Simulation summary

At the r2SCAN+rVV10 level, orthorhombic RhZnMgO4 in Imma shows a mean density of states in a window of roughly ±0.4 eV centred on E_F of 0.336 states/eV per atom, a spin polarization around the Fermi energy of -68.22 % and a maximum atom-resolved spin moment of 0.556 Bohr magnetons.
At the vdW-DF2 level, the Cu_{W} defect in hexagonal Rh3W in P63/mmc (1 in 6) shows a mean density of states in a window of roughly ±0.4 eV centred on E_F of 0.844 states/eV per atom.
According to r2SCAN, the In_{Cu}⁰ defect (site 2 of 2) in hexagonal InCu4Mn in P63mc (36-atom cell) has a mean density of states in a window of roughly ±0.4 eV centred on E_F of 0.258 states/eV per atom, a spin polarization around the Fermi energy of 9.22 %, a total spin moment per cell of 26.71 Bohr magnetons and a maximum atom-resolved spin moment of 4.298 Bohr magnetons.
At the LDA level, In substituting for Zn (site 3 of 3) in Ca2Zn4Ga3Si in P-4m2 (1 in 12) shows a mean density of states in a window of roughly ±0.4 eV centred on E_F of 0.306 states/eV per atom.
According to HSEsol, hexagonal ordered Hf2Se0.5S0.5 in P-6m2 has a mean density of states in a window of roughly ±0.4 eV centred on E_F of 0.365 states/eV per atom.
At the r2SCAN level, orthorhombic ordered SrNi2Mg2.5Zn0.5 in Cmmm shows a mean density of states in a window of roughly ±0.4 eV centred on E_F of 0.530 states/eV per atom, a G_VRH of 28.83 GPa, a VRH-averaged elastic modulus E of 73.52 GPa, a Poisson's ratio (Hill) of 0.275, a longitudinal wave velocity of the polycrystalline aggregate of 4.721 km s⁻¹ and an aggregate shear-wave velocity V_S of 2.630 km s⁻¹.
According to r2SCAN+rVV10, a neutral U-on-Ni antisite in UNi4Al in F-43m (24-atom cell) has a mean density of states in a window of roughly ±0.4 eV centred on E_F of 1.172 states/eV per atom.
At the vdW-DF3-opt1 level, tetragonal Al3Mo4 in I4/mmm shows a mean density of states in a window of roughly ±0.4 eV centred on E_F of 0.545 states/eV per atom.
According to rev-vdW-DF2, the Cu_{Pt}⁰ defect (site 1 of 4) in tetragonal Zn2CuPt9 in P4/mmm (48-atom cell) has a mean density of states in a window of roughly ±0.4 eV centred on E_F of 0.780 states/eV per atom.
According to r2SCAN+SOC, the Zr_{La} defect in tetragonal Cu2La2O5 in P42/m (1 in 8) has a mean density of states in a window of roughly ±0.4 eV centred on E_F of 0.356 states/eV per atom.
At the PBEsol level, the Zn_{Al} defect in orthorhombic Al2Fe5Si in Fmmm (1 in 8) shows a mean density of states in a window of roughly ±0.4 eV centred on E_F of 0.761 states/eV per atom, a total spin moment per cell of 0.049 Bohr magnetons and a maximum atom-resolved spin moment of 2.092 Bohr magnetons.
At the HSE06 level, the N_{i}⁰ defect in tetragonal Sr5Ge2Si in I4/mcm (32-atom cell) shows a mean density of states in a window of roughly ±0.4 eV centred on E_F of 0.469 states/eV per atom.
At the r2SCAN+SOC level, Ag5BiTe6 in C2/m shows a mean density of states in a window of roughly ±0.4 eV centred on E_F of 0.508 states/eV per atom.
At the mBEEF level, hexagonal InAlCoZr3Hf3 in P-6 shows a mean density of states in a window of roughly ±0.4 eV centred on E_F of 0.968 states/eV per atom and an E_mix (ref. Hf3Zr3CoIn2 and Hf3Zr3CoAl2, both P-62m) of -0.003 meV per atom.
At the r2SCAN level, NiAs-type PtSn in P63/mmc shows a mean density of states in a window of roughly ±0.4 eV centred on E_F of 0.314 states/eV per atom.
According to BEEF-vdW, Ni6CuIn5 in P-6m2 has a mean density of states in a window of roughly ±0.4 eV centred on E_F of 0.597 states/eV per atom.
According to HISS, the V_{Ag}⁰ defect (site 1 of 3) in trigonal Ag2AuMg3 in P-3m1 (36-atom cell) (remark: doubtful) has a mean density of states in a window of roughly ±0.4 eV centred on E_F of 0.236 states/eV per atom.
At the r2SCAN level, the Pt_{Fe}⁰ defect (next to 4 Co and 10 Fe) in tetragonal PtCo2Fe9 in P4/mmm (24-atom cell) shows a mean density of states in a window of roughly ±0.4 eV centred on E_F of 0.478 states/eV per atom, a spin polarization around the Fermi energy of -46.51 %, a total spin moment per cell of 57.14 Bohr magnetons and a maximum atom-resolved spin moment of 3.047 Bohr magnetons.
At the PBEsol level, Ge substituting for Al (7-fold site) in Mg3Ag2Al7 in R-3m (1 in 28) (remark: doubtful) shows a mean density of states in a window of roughly ±0.4 eV centred on E_F of 0.340 states/eV per atom.
At the vdW-DF level, a neutral Cu-on-Ti antisite (next to 4 Al and 8 Ti) in Ti4CuAl in P4/mmm (24-atom cell) (remark: doubtful: the average over energy may be far from the value at the Fermi level itself, and can even change the other way) shows a mean density of states in a window of roughly ±0.4 eV centred on E_F of 0.951 states/eV per atom.
According to r2SCAN+SOC, cubic AuRhNb6 in Pm-3 has a mean density of states in a window of roughly ±0.4 eV centred on E_F of 0.963 states/eV per atom.
At the HISS level, hexagonal Zn3Ag4 in P6/mmm shows a mean density of states in a window of roughly ±0.4 eV centred on E_F of 0.291 states/eV per atom.
According to r2SCAN, trigonal Al3Co4Ti2 in P-3m1 has a mean density of states in a window of roughly ±0.4 eV centred on E_F of 0.408 states/eV per atom, a spin polarization around the Fermi energy of 30.46 % and a maximum atom-resolved spin moment of 1.301 Bohr magnetons.
At the PBEsol level, Cl substituting for S in Y6PtTe3S2 in C2/m (1 in 8) shows a mean density of states in a window of roughly ±0.4 eV centred on E_F of 0.476 states/eV per atom.
At the r2SCAN level, PdPtSb2 in P-3m1 shows a mean density of states in a window of roughly ±0.4 eV centred on E_F of 0.485 states/eV per atom.
According to r2SCAN+rVV10+SOC, tetragonal Ir4MgSr2Ge3 in P-4m2 has a mean density of states in a window of roughly ±0.4 eV centred on E_F of 0.376 states/eV per atom.
At the r2SCAN+D3(BJ)-ATM level, hexagonal Cu3Rh3Ir in P63/m shows a mean density of states in a window of roughly ±0.4 eV centred on E_F of 0.979 states/eV per atom.
According to PBEsol, tetragonal Pd2Ni4TaCa in P-4m2 has a mean density of states in a window of roughly ±0.4 eV centred on E_F of 0.832 states/eV per atom and an E_mix (ref. CaTaPd6 and CaTaNi6, both P4/mmm) of 25.80 meV per atom.
According to rev-vdW-DF2, D019 Ir3W has a mean density of states in a window of roughly ±0.4 eV centred on E_F of 0.560 states/eV per atom.
At the HSE06 level, the V_{In}⁰ defect (next to 1 Ge and 2 In) in monoclinic In4Ba3Ge2 in C2/m (27-atom cell) shows a mean density of states in a window of roughly ±0.4 eV centred on E_F of 0.284 states/eV per atom.
At the rev-vdW-DF2 level, PtPd3Se8 in C2/m shows a mean density of states in a window of roughly ±0.4 eV centred on E_F of 0.397 states/eV per atom.
According to r2SCAN, the K_{Ba} defect in rhombohedral IrCa3Ba in R-3m (1 in 7) has a mean density of states in a window of roughly ±0.4 eV centred on E_F of 0.700 states/eV per atom.